Compound; Space group; System; Method; Remark; E_surf [J m⁻²]
RhAuCu2 (1 1 0); #123; film thickness 7.8 Å; PBEsol; -; 1.8
SrMnSb2; P4/nmm; (101) surface, 8.1 Å film; LDA; "not the ground state; doubtful: it includes the strain energy of another functional's geometry"; 0.6
PdAg4Zn5 (1 0 1); #123; film thickness 6.0 Å; LDA; doubtful: it includes the strain energy of another functional's geometry; 1.8
Pt2CuIn (1 0 0); #139; film thickness 6.0 Å; HSE12s; doubtful: it includes the strain energy of another functional's geometry; 1.5
ZrPt2Si2 (1 0 0); #129; film thickness 7.8 Å; PET-OMat-S (machine-learned potential); -; 1.5
TiFePt2 (1 0 0); #139; film thickness 3.8 Å; PBEsol; doubtful; 2.6
Na6CdGe2 (0 1 0); #12; film thickness 7.8 Å; vdW-DF-cx; doubtful: it includes the strain energy of another functional's geometry; 0.6
Fe2PtAu (1 1 0); #123; film thickness 5.7 Å; EAM (force field); -; 2.0
BaAgSbSe3 (1 1 0); #11; film thickness 11.3 Å; HSE06; doubtful: it includes the strain energy of another functional's geometry; 0.3
Ba9In4 (1 0 1); #87; film thickness 10.8 Å; PET-OMAD-S (machine-learned potential); -; 0.3
VFe2Pt3 (1 0 1); #123; film thickness 10.5 Å; PET-OMat-S (machine-learned potential); -; 2.2
zinc silicate (1 0 1); #121; film thickness 8.1 Å; LDA; doubtful: it includes the strain energy of another functional's geometry; 0.8
PtCu3Zn (1 0 0); #12; film thickness 8.2 Å; PBEsol; -; 1.6
CsCuF3; P4/mbm; (101) surface, 11.7 Å film; vdW-DF-cx; doubtful: it includes the strain energy of another functional's geometry; 0.6
NpSi (0 0 1); #63; film thickness 6.8 Å; r2SCAN; -; 1.5
Mg2ZrIr3 (0 1 0); #65; film thickness 6.7 Å; PBEsol; -; 2.3
Sc4ZrRu5; P4/mmm; (110) surface, 6.8 Å film; LDA; doubtful: it includes the strain energy of another functional's geometry; 2.5
LiSbS (0 1 0); #11; film thickness 15.2 Å; PBEsol; doubtful: the cells may differ in a second way, such as a distortion that only some of them made, so their differences needn't come from the stated change; 0.5
VZnGa2 (1 0 0); #119; film thickness 5.4 Å; PBEsol; -; 1.9
TaNbMoP3; Cm; (010) surface, 8.2 Å film; HSE06; doubtful: it includes the strain energy of another functional's geometry; 2.7
Ca8Rh; Fm-3m; (111) surface, 6.4 Å film; HISS; doubtful: it includes the strain energy of another functional's geometry; 0.4
Ru2Co5 (0001); #166; film thickness 14.2 Å; AM05; doubtful: it includes the strain energy of another functional's geometry; 3.0
Mg2ZnSi (0 1 0); #38; film thickness 7.8 Å; HSE06; doubtful: it includes the strain energy of another functional's geometry; 0.9
Ni2AuCu8 (0 0 1); #12; film thickness 11.0 Å; r2SCAN+rVV10; doubtful: it includes the strain energy of another functional's geometry; 2.5
Ag2GaBO4 (1 0 0); #82; film thickness 9.7 Å; r2SCAN+rVV10; -; 1.5
CaZn2P2 (10-11); #164; film thickness 6.1 Å; PET-OMAD-S (machine-learned potential); -; 1.1
NbWMo2; Immm; (100) surface, 9.5 Å film; vdW-DF3-opt2; doubtful: it includes the strain energy of another functional's geometry; 3.8
Ta2Mn3Si; P63/mmc; (10-10) surface, 12.5 Å film; PET-OMat-S (machine-learned potential); -; 2.8
TaNbMo2; Cmm2; (010) surface, 11.4 Å film; HSE06; doubtful: it includes the strain energy of another functional's geometry; 2.8
Cs3Ag2Cl3Br2 (1 0 0); #139; film thickness 5.1 Å; PET-OMAD-S (machine-learned potential); -; 0.1
B2NP (1 0 0); #115; film thickness 13.0 Å; TPSS; doubtful: it includes the strain energy of another functional's geometry; 1.0
TiIn2 (1 0 0); #65; film thickness 8.5 Å; LDA; doubtful: it includes the strain energy of another functional's geometry; 1.2